Simulation summary

When Sr3MgC8 in Cm, monoclinic is calculated with BEEF-vdW (remark: doubtful: it includes the strain energy of another functional's geometry), the excess enthalpy over a mechanical mixture of C2/m MgC2 and C2/m SrC2 is 39.48 meV per atom.